r2SCAN+rVV10 run on 8-formula-unit perovskite SrTiO3 cell containing 1 In in place of Ti and 1 H on interstitial sites, lowest-energy configuration found, zero stress, space group P1, pseudocubic axes with a ≤ b ≤ c (remark: this method missed its lab check; the cell is polar, so this may be a frozen ferroelectric's response; omits the quantum motion that keeps real SrTiO3 non-polar) finished: a-axis soft-mode frequency = 124 cm^-1, b-axis soft-mode frequency = 87 cm^-1, polar soft-mode frequency ω_SM along c = 271 cm^-1, soft-mode share of the a-axis lattice permittivity = 0.13, fraction of the b-axis ionic permittivity due to the soft mode = 0.22, soft-mode fraction of the ionic dielectric constant along c = 0.27
r2SCAN ΔSCF run on diamond cubic Si in Fd-3m, interstitial C next to interstitial O, charge 0, atom: O with 3 Si at 1.75 to 1.86 Å, part of the defect (remark: such values missed their lab check; one k-point can split like atoms by about 0.3 eV) finished: O 1s core-level binding energy shift relative to interstitial O in charge state 0 = 1.47 eV, initial-state O 1s binding-energy shift with respect to the O interstitial with charge 0 = 1.77 eV, final-state contribution to the O 1s core-level shift relative to interstitial O in charge state 0 = -0.30 eV
PBE0-D3(BJ)//ωB97X-D3(BJ) run on gas-phase reaction Si(OCH3)3(CH2CH2CH3) + cyclo[NHSiH2NHSiH2] → Si(OCH3)2(CH2CH2CH3)(cyclo[NSiH2NHSiH2]) + CH3OH, second reactant: a molecular model of a silazane ring of two Si; surface modeled: silicon nitride (remark: not checked against measurements; a structure keeps a stray imaginary mode) finished: Δ‡H at 298 K (singlet PES, referenced to separated reactants) = 104.6 kJ mol⁻¹
r2SCAN-D4//ωB97X-D3(BJ) run on the gas-phase dissociation WO2I2 → WO2I + I (remark: not checked against measurements) finished: ΔE_diss(0 K) = 3.34 eV
LC-ωPBE-D3(BJ)/SMD//B3LYP-D4 run on Si–Si bond rupture on H₂O attack in aqueous medium (silicon represented by the cluster SiH(SiH3)(OH)–SiH3), neat H₂O, associative path, 3 added explicit H₂O (remark: this method missed its lab check) finished: ΔG_RC relative to isolated reactants (T = 25 °C) = 11.8 kJ mol⁻¹, free energy of intermediate 1 (adduct) at 25 °C with respect to the separated reactants = 97.4 kJ mol⁻¹, relative Gibbs energy of TS2 (Si-Si cleavage, 25 °C, separated reactants = 0) = 114.8 kJ mol⁻¹, G_rel of intermediate 2 after bond scission and attachment of a new group to the center (25 °C, reference: separated reactants) = 97.4 kJ mol⁻¹, free energy of the H-transfer transition state TS3 relative to the isolated reactants at 25 °C = 101.5 kJ mol⁻¹, relative Gibbs energy of the post-reaction complex (25 °C, separated reactants as zero) = -74.1 kJ mol⁻¹
r2SCAN+rVV10 run on amorphous Al2O3 with 7.2 OH per nm², reaction O-H* + AlMe2(OiPr) → O-AlMe2* + iPrOH (AlMe2(OiPr) = isopropoxodimethylaluminium), 1.11 nm² cell (remark: an unconfirmed saddle; one patch of a glass that a learned potential made; the slab has a lower form) finished: Bader atomic charge of the Al atom taking part in the reaction, at the transition state = 2.47 e
LAK on r2SCAN geometries run on amorphous indium-zinc oxide (1:1 In:Zn), Zn atom (bonded to 4 O; 3.33 Å from the defect) at interstitial H (charge -1; as H on metal; nearest metals Zn at 1.7 Å, Zn at 1.8 Å, In at 2.2 Å, Zn at 3.3 Å and Zn at 3.3 Å) (remark: such values missed their lab check; a learned potential made the glass; usually not the lowest form at this charge; includes a lasting rearrangement of the glass) finished: ⁶⁷Zn quadrupolar coupling constant C_Q = -24.3 MHz
r2SCAN run on an extra Cu atom in silicon-rich hydrogenated amorphous silicon nitride (SiN:H) with 13% H, charge +1, mean over cells' lowest sites (remark: the glass is a bond-switching model) finished: M_tot = 0 μB
rev-vdW-DF2 run on Al adatom on free-standing monolayer black phosphorus (remark: such values missed their lab check) finished: ε(+/0) − E_v = 0.57 eV, donor ionization energy (+/0) = 0.21 eV, position of the +1/0 defect transition level relative to E_vac = -4.58 eV, acceptor ionization energy (0/-) = 1.09 eV, E_c − ε(0/-) = -0.31 eV, position of the 0/-1 defect transition level relative to E_vac = -4.07 eV
r2SCAN run on monoclinic HfO2 in P21/c, point defect Co(Hf) finished: nearest-neighbour Co–O distance, charge state +1 = 1.76 Å, displacement of Co from the lattice site in charge state +1 = 0.34 Å, nearest-neighbour Co–O distance, charge state -3 = 2.01 Å, displacement of Co from the lattice site in charge state -3 = 0.37 Å
r2SCAN with spin–orbit coupling + Boltzmann transport with a constant mean free path run on Pd5InSe in P4/mmm, r2SCAN lattice parameters and atomic positions (remark: the same calculation in r2SCAN missed its lab check) finished: Hall carrier concentration n_H at 295 K (from the magnitude of the mean R_H) = 1.20 ×10²² cm⁻³, Hall mobility per nm of mean free path at 295 K = 2.72 cm2/V·s
RPBE//rev-vdW-DF2 run on reaction TaBr5(g) + 3/2 Si3H8(g) → TaSi2(s) + 5/2 SiBr2(g) + 6 H2(g) (remark: this method missed its lab check, putting depositions too far uphill) finished: ΔE_elec of reaction = 1.73 eV, Gibbs reaction energy at 200 °C, all gases at 1 bar each = -1.93 eV, Gibbs reaction energy at 300 °C, all gases at 1 bar each = -2.61 eV, Gibbs reaction energy at 400 °C, all gases at 1 bar each = -3.30 eV
r2SCAN+rVV10 run on clean Ru(0001), reaction HfCp(NMe2)3 → Hf(C5H5)(NMe2)2* + NMe2* (HfCp(NMe2)3 = (cyclopentadienyl)tris(dimethylamido)hafnium) at a full inhibitor layer of pivalic acid (bound by tBuCOOH → C5H9O2* + ½ H2; 3.8 per nm²), less one molecule per cell,, 1.57 nm² supercell (remark: not checked against measurements; the inhibitors move aside, over an unknown barrier) finished: transition-state energy relative to the separated reactants = 1.05 eV, E_TS − E_IS, with the adsorbed state as initial state (IS) = 1.80 eV, ΔE‡ shift of the TS level by the inhibitor (inhibited − uninhibited, best site on each) = 3.54 eV, reaction energy from the separated reactants to the adsorbed products = 0.27 eV
r2SCAN run on Si3N4 in P63/m, structure type: β-Si3N4, uniaxial loading ⊥ (0001), zero lateral strain finished: stored elastic energy at 36% elongation = 1143.1 meV per atom
PBEsol on HSE06 geometries run on alpha-quartz SiO2 in P3221, Ga on Si's site, charge +1, spin 1, about C1 symmetry, nucleus: O with 1 Si at 1.69 Å and 1 Ga at 1.93 Å, with the most spin, mean of 2 alike (remark: HSE06, which gave the structure, may spread the hole too far) finished: isotropic ¹⁷O HFCC = -8.89 MHz, axial component of the ¹⁷O hyperfine tensor, (A∥ − A_iso)/2 = -35.1 MHz, ¹⁷O quadrupole coupling constant = -5.29 MHz, Voronoi spin population of the atom = 0.506 electrons
PBEsol + Landauer transport run on intergranular Si in bcc Mo (Σ19 (116)[1-10] symmetric tilt boundary), dopant on Mo site, 3.27 dopant atoms/nm² (remark: the same calculation in r2SCAN missed its lab check on pure metals' clean boundaries; may not be converged; the boundary changed form in its last relaxation) finished: segregation-induced change in GB specific resistance = 0.114 fΩ m², RA product = 0.933 fΩ m², average electron reflection coefficient = 54.3 %, Landauer G/A = 0.5820 ×10¹⁵ S/m²
HSE06 on r2SCAN geometries run on amorphous InGaZnO4, O atom (bonded to 2 In and 1 Ga; 2.64 Å from the defect) at interstitial H (charge -1; as H on metal; nearest metals Ga at 1.8 Å, In at 1.9 Å, Ga at 2.7 Å, Zn at 3.0 Å and In at 3.1 Å) (remark: such values missed their lab check; a learned potential made the glass; usually not the lowest form at this charge) finished: NQCC C_Q for ¹⁷O = 4.46 MHz
LAK on r2SCAN geometries run on amorphous In-Ga-Zn oxide (In:Ga:Zn = 4:1:1), O atom (bonded to 4 In; to 3 In without the defect; 3.07 Å from the defect) at an O vacancy holding two H (charge 0; as two H on metals; the missing O was bonded to 2 In, 1 Ga and 1 Zn; nearest metals Ga at 2.0 Å, In at 2.4 Å, Zn at 2.4 Å, In at 2.5 Å and In at 3.2 Å) (remark: such values missed their lab check; a learned potential made the glass) finished: NQCC C_Q for ¹⁷O = 4.93 MHz
r2SCAN run on 4H-SiC, N(i)-C(i) pair, 4H polytype, charge +1, on the Si site with 4 C at 1.89 to 1.90 Å and the C site with 4 Si at 1.88 to 1.90 Å, atom: Si with 1 N at 1.82 Å and 3 C at 1.85 to 1.87 Å, 1.8 Å from the defect finished: ground-state partial charge on silicon from Bader analysis = 2.80 e, Bader charge difference Δq of Si (defective minus pristine crystal) = 0.06 e
scalar-relativistic Hartree-Fock run on isolated neutral Sc–Tl atom pair, lowest-lying state found, measured from the free-atom dissociation limit (remark: not checked against measurements) finished: interaction energy ΔE_int at 0.3 Å = 9624.4 eV, interaction energy ΔE_int at 0.35 Å = 6466.8 eV, interaction energy ΔE_int at 0.4 Å = 4451.0 eV, interaction energy ΔE_int at 0.45 Å = 3148.4 eV, interaction energy ΔE_int at 0.5 Å = 2295.0 eV, interaction energy ΔE_int at 0.6 Å = 1297.7 eV
HSE06-D3(BJ)//r2SCAN+rVV10 run on Cl-covered Si(001)-2×1, reaction H(g) + Cl* → HCl(g) (abstraction by a radical) at a surface Ge atom next to Ge, 2.36 nm² cell (remark: r2SCAN+rVV10 missed its lab check on barriers) finished: surface reaction barrier from the adsorbed reactant, E_act = 0.15 eV, transition-state energy relative to the separated reactants = 0.13 eV, E_a,rev (from adsorbed products) = 1.26 eV, overall reaction barrier, maximum energy rise from any state to a subsequent state, including product desorption = 0.30 eV
LAK on r2SCAN geometries run on amorphous In-Zn oxide (In:Zn = 1:3), O atom (bonded to 1 In and 3 Zn; 3.40 Å from the defect) at an O vacancy (charge +2; the missing O was bonded to 2 In and 2 Zn; nearest metals In at 2.2 Å, Zn at 2.5 Å, Zn at 2.5 Å, In at 2.7 Å and In at 3.2 Å) (remark: such values missed their lab check; a learned potential made the glass) finished: NQCC C_Q for ¹⁷O = 3.90 MHz
r2SCAN+rVV10 run on a-Nb2O5, reaction Nb-O + H2O → Nb-OH + H-O of one molecule with one Nb-O bond, one typical bond, r = 2.05 Å, θ(Nb–O–Nb) = 110°, nearest neighbors of attacked Nb: 7 O, of leaving O: 2 Nb (remark: a learned potential made the glass; other bonds change too; the attacked bond doesn't fully break) finished: zero-point energy correction to the transition-state energy relative to the free gas and the empty glass = 0.01 eV, ΔZPE of reaction (vs. free molecule + bare glass) = 0.09 eV
HSE06 ΔSCF run on HfO2 on InGaZn4O7 (both amorphous), Hf atom (bonded to 5 O at 1.94 to 2.19 Å; 0.6 Å into the amorphous HfO2 from the interface) in a stack (remark: atoms' shifts narrowly missed their lab check; one small model of the interface; the frozen core made Hf's shifts 21% too large in test molecules) finished: Hf 4f binding energy shift relative to the average inside the amorphous HfO2 = -0.28 eV
CCSD(T)//ωB97X-D3(BJ) run on gas-phase ion-pair formation e⁻ + NEtMe2 → NMe2⁻ + C2H5⁺ + e⁻, parent molecule: ethyldimethylamine (remark: not checked against measurements) finished: thermochemical threshold at 0 K = 10.89 eV
r2SCAN+rVV10 run on Hf(NEt2)4 adsorbed on bare W(110), coverage 0.67 per nm², intact finished: surface preparation energy (distortion to the adsorption geometry) = 0.54 eV, adsorbate preparation energy = 2.59 eV, interaction term of the adsorption energy, with adsorbate and surface in their deformed geometries = -6.27 eV, ΔE_c,nl on adsorption (nonlocal dispersion term) = -1.94 eV
harmonic transition-state theory on optB88-vdW//rev-vdW-DF2 run on splitting of chemisorbed SiBrCl3 into adsorbed SiCl3 and a bromine adatom on Si-terminated Mo5Si3(110) (remark: the same calculation in rev-vdW-DF2 missed its lab check on barriers; DFT didn't follow the whole path) finished: log10(k_1/s⁻¹), forward step, T = 200 °C = 8.6, log10(k_1/s⁻¹), forward step, T = 300 °C = 9.3, log10(k_1/s⁻¹), forward step, T = 400 °C = 9.8, base-10 logarithm of the per-site reverse rate constant in s⁻¹ at 300 °C and unit coverages = -5.4, log10 of the reaction probability per gas-surface collision at 300 °C = -2.7
DD-PBE0 on HSE06 geometries run on rutile GeO2, point defect V(O), charge +1, spin 1/2, about C2v symmetry, nucleus: O with 3 Ge at 1.86 to 1.95 Å, 1.86 Å from the atom with the most spin (remark: this charge is never the stable one) finished: isotropic ¹⁷O HFCC = -146 MHz, axial component of the ¹⁷O hyperfine tensor, (A∥ − A_iso)/2 = -14.6 MHz, ¹⁷O quadrupole coupling constant = 9.08 MHz, Voronoi spin population of the atom = 0.098 electrons
r2SCAN ΔSCF on r2SCAN+rVV10 geometries run on clean C54 TiSi2(001) surface, O atom (bonded to Mo, and to Ti of the surface) of intact adsorbed MoO2Cl2, coverage = 0.64/nm2 (remark: its lab check passed, but had no case like this; the thin slab distorts; the surface is metastable, as it has a lower form; partly dissociated, with a bond stretched by over 18%; at best metastable, as a reacted form is lower) finished: O 1s core-level binding energy relative to E_F (calibrated against one experimental peak) = 529.80 eV
LDA run on Ruddlesden-Popper Sr2TiO4 with 2 Al for Ti and 1 O vacancy in 4 formula units, lowest arrangement found, stress-free, space group Cmmm, the ideal Ruddlesden-Popper cell's axes a ≤ b (remark: not checked against measurements) finished: unit-cell edge length a = 3.814 Å, b-axis length = 3.816 Å, unit-cell dimension c = 12.195 Å, volume per f.u. = 88.74 Å³, average bond angle at the anions bridging octahedra = 180.0 deg
DD-PBE0 on r2SCAN geometries run on single interstitial Rh atom in a-InGaZnO4, q = +2, mean over supercells (remark: not checked against measurements; a learned potential made the glass; charge or spin leaves the guest in some cells; an electronic state is unsure; a lower path may be missing) finished: barrier to diffuse 10 Å from its lowest-energy site = 2.94 eV
B2GP-PLYP-D3(BJ)//ωB97X-D3(BJ) run on GaF(OH)⁺ + OH⁻ channel in the electron-impact ion-pair dissociation of gas-phase GaF(OH)2 (remark: not checked against measurements) finished: thermochemical threshold at 0 K = 11.02 eV